compound	case	method	volume per cation [Å3]	axial ratio	mean u parameter
Lu-doped wurtzite GaN with Lu on 50% of cation sites	zero pressure, one Ga24Lu24N48 SQS	r2SCAN+rVV10	27.21	1.502	0.4002